Simulation summary

formula & space group & method & heat of formation [eV atom⁻¹] \\
\hline
rhombohedral SmAg3Te3 & R-3 & r2SCAN+rVV10 & -0.66 \\